Calculated properties

CoNiF₄ (Cmmm, No. 65) by PBE -> formation energy -1.74 eV per atom